First-principles data

DFT-LDA gives rutile TiO2 with 1 Ga for Ti and 1 interstitial Li in 16 formula units (lowest arrangement found, stress-free, space group Cm, the ideal rutile cell's axes a ≤ b) (remark: not checked against measurements; the rutile cell can't hold a distortion that may lower it; undoped rutile TiO2 comes out much too soft; includes local shifts around the defects) a site-averaged Ti polar displacement δa of 0.007 Å, a mean Ti polar displacement ⟨ub⟩ of 0.004 Å, an average c-axis polar displacement of titanium atoms of 0.000 Å and a polarization estimated from nominal ionic charges of 1.5 μC cm⁻². r2SCAN+rVV10 gives Ruddlesden-Popper Sr5Ti4O13 with 1 Ti replaced by Zr per 2 formula units (relaxed to zero stress, space group C2, axes of the undistorted Ruddlesden-Popper cell, a ≤ b) (remark: not checked against measurements; functionals disagree on whether it's polar; includes local shifts around the defects) a site-averaged Ti polar displacement δa of 0.000 Å, a mean Ti polar displacement ⟨ub⟩ of 0.000 Å, an average c-axis polar displacement of titanium atoms of 0.004 Å and a polarization estimated from nominal ionic charges of 0.8 μC cm⁻².